compound & space group & method & mean atomic volume [Å³/atom] \\
\hline
Fe5Co2Ni5 & C2/m & r²SCAN & 11.2 \\